compound, symmetry, functional, result, experiment
CrBaI4, I4/mcm, PBE, formation energy -1.00 eV/atom, -
GdRh2BeSi, I4mm, r2SCAN, formation energy -0.92 eV/atom, -
NaCl-type BaS, -, DD-RSH-CAM with spin-orbit coupling, calculated excess of the least direct gap over the band gap by DD-RSH-CAM 0.08 eV, -
SnCdRhLi2, R3m, r2SCAN+rVV10, net magnetic moment 0.00 μB/atom, -
CuRh2, P-3m1, PBE, bulk modulus 211 GPa, -
TaLu2NaO4F4, I-42m, HSE06, calculated band gap 7.21 eV, -
SrCuGeSi2, I4mm, r2SCAN, density 4.99 g/cm³; cohesive energy 4.05 eV/atom; states at Fermi level 0.18 per eV per atom, -
NiNbSi, Pnma, PBE, formation energy -0.73 eV/atom, -
IrSbP, P213, r2SCAN, density 10.31 g/cm³; energy above competing phases 220 meV/atom; cohesive energy 4.77 eV/atom; states at Fermi level 0.50 per eV per atom, -
Dy2TeS2, P-3m1, r2SCAN, formation energy -2.16 eV/atom, -
Zr4SiSb2, I4/mcm, PBE, volume 22.5 Å³/atom, -
TlMg2, Cmcm, r2SCAN, density 6.13 g/cm³; cohesive energy 1.88 eV/atom; states at Fermi level 0.358 per eV per atom, "TlMg2 (Fe2P type, P-62m): density 6.05 g/cm³ (powder, X-ray density)"
OsKO3, R-3, r2SCAN+rVV10, volume 14.6 Å³/atom, -
Bi2PbSe4, R-3m, HSE06+D3, calculated band gap 0.59 eV, band gap 0.32 eV
BaGdMnAsTe2, Cmcm, r2SCAN, shear modulus 26 GPa; Young's modulus 65 GPa, -
Zn2Mn6ScGe4, P6/mmm, r2SCAN, net magnetic moment 0.00 μB/atom, -
EuAg4Al, P-6m2, r2SCAN, formation energy -0.19 eV/atom, -
TaSr2TlO6, P21/c, r2SCAN, net magnetic moment 0.00 μB/atom, -
In2Ca3Si3O12 garnet, -, the Bethe-Salpeter equation (on r2SCAN's bands), binding energy of the lowest singlet exciton by the Bethe-Salpeter equation 0.525 eV, -
SnCdEu, P63mc, r2SCAN, shear modulus 33.5 GPa; Young's modulus 81 GPa, -
BaCs2Br4, I-42d, "a learned potential, quasi-harmonic to first order, on a structure that the potential relaxed and DFT didn't", mean linear thermal expansion at 300 K by a learned potential 36.1 10⁻⁶/K; mean Grüneisen parameter at 300 K by a learned potential 2.07; thermal pressure coefficient at 300 K by a learned potential 2.23 MPa/K; thermal expansion along a at 300 K by a learned potential 24.6 10⁻⁶/K; thermal expansion along b at 300 K by a learned potential 24.6 10⁻⁶/K; thermal expansion along c at 300 K by a learned potential 59.1 10⁻⁶/K, -
InYTe2, R-3m, PBE, formation energy -1.00 eV/atom, -
KCuScSe3, Cmcm, r2SCAN+rVV10, formation energy -1.29 eV/atom, -
half-Heusler RhUSb, -, PBE, volume 23.5 Å³/atom, -